Calculated properties

With HSE06, we obtain for Hf2Cr3Mn (space group R-3m) (+1.2% uniaxial strain along [11-20]) an average volume per atom of 14 Å³ per atom.

Calculations on Cu3YAs2 (space group P-3m1) with HSE06 yield a formation energy per atom of -0.6 eV/atom.

With rVV10, we obtain for Pb2ZnO2Cl2 (space group C2/m) a directionally averaged hole effective mass (harmonic mean) of 1.110 m0, a Voigt–Reuss–Hill shear modulus of 19.10 GPa, an isotropic Young's modulus in the Voigt–Reuss–Hill (VRH) scheme of 50.44 GPa and a Poisson's ratio (Voigt–Reuss–Hill average) of 0.320.

Calculations on Ni2PdVGe2 (space group P4mm) (at 15 gigapascals) with PBEsol yield an average volume per atom of 12 Å³ per atom.